{"formula": "orthorhombic Sr₂BiAlS₅", "sg": "Cmc2₁, orthorhombic", "xc": "r2SCAN", "P_s [μC cm⁻²]": 26.9, "upper-bound estimate of the polarization reversal barrier E_b [meV per atom]": 191, "upper bound to the double-well depth of the polar distortion [meV per atom]": 156, "upper bound on the theoretical polarization switching field [MV/cm]": 116, "excess energy of the non-polar reference phase over the polar crystal [meV per atom]": 156}
{"formula": "orthorhombic Sr₂Fe₂O₅", "sg": "Ima2, orthorhombic", "xc": "r2SCAN+U", "P_s [μC cm⁻²]": 32.5, "upper-bound estimate of the polarization reversal barrier E_b [meV per atom]": 85.7, "upper bound to the double-well depth of the polar distortion [meV per atom]": 85.7, "upper bound on the theoretical polarization switching field [MV/cm]": 49.9, "excess energy of the non-polar reference phase over the polar crystal [meV per atom]": 85.7}
{"formula": "Lu2Cu2O5", "sg": "Pna21", "xc": "r2SCAN", "P_s [μC cm⁻²]": 0.3, "upper-bound estimate of the polarization reversal barrier E_b [meV per atom]": 17.4, "upper bound to the double-well depth of the polar distortion [meV per atom]": 17.4, "excess energy of the non-polar reference phase over the polar crystal [meV per atom]": 17.4}
{"formula": "monoclinic BaGaH₅", "sg": "P2₁, monoclinic", "xc": "r2SCAN", "P_s [μC cm⁻²]": 30.4, "upper-bound estimate of the polarization reversal barrier E_b [meV per atom]": 76.2, "upper bound to the double-well depth of the polar distortion [meV per atom]": 76.2, "upper bound on the theoretical polarization switching field [MV/cm]": 53.9, "excess energy of the non-polar reference phase over the polar crystal [meV per atom]": 76.2}
{"formula": "galena (lead sulphide)", "xc": "r2SCAN+rVV10", "P_s [μC cm⁻²]": 0.0}
{"formula": "trigonal Na₂UF₆", "sg": "P-3, trigonal", "xc": "r2SCAN+U", "P_s [μC cm⁻²]": 0.0}
{"formula": "rhombohedral Sr₃Gd₄O₉", "sg": "R3, rhombohedral", "xc": "r2SCAN", "P_s [μC cm⁻²]": 14.8, "upper-bound estimate of the polarization reversal barrier E_b [meV per atom]": 3.8, "upper bound to the double-well depth of the polar distortion [meV per atom]": 3.8, "upper bound on the theoretical polarization switching field [MV/cm]": 3.8, "excess energy of the non-polar reference phase over the polar crystal [meV per atom]": 3.8}
{"formula": "Sr2V3O9", "sg": "Cc", "xc": "r2SCAN+U", "P_s [μC cm⁻²]": 18.0, "upper-bound estimate of the polarization reversal barrier E_b [meV per atom]": 12.1}